r2SCAN+rVV10 run on ZrTi2Si6 (C222) finished: volume = 14.8 Å³ per atom